[RPBE//r2SCAN+rVV10] α-Al2O3(0001) slab with a fluorinated surface holding 10.2 F per nm², reaction Al* + 3 F* + HBr(g) → Al vacancy + AlF2Br(g) + HF(g) at a top Al atom (originally bonded to 3 F and 3 O), rebuilt surface structure, A_cell = 1.37 nm² (remark: r2SCAN+rVV10 missed its lab check on which materials etch; the starting site has a lower form; the surface has many rebuilt forms, and lower ones may exist): overall reaction energy, normalized per atom removed = 3.03 eV